Calculated properties

compound & space group & system & theory & IP [eV] \\
\hline
InAlO3 & Pnma & (100) surface, 7.9 Å film & GGA-PBEsol & 6.73 \\
Mg3Hg2Se5 & I-4m2 & (100) surface, 4.3 Å film & MS1 & 5.55 \\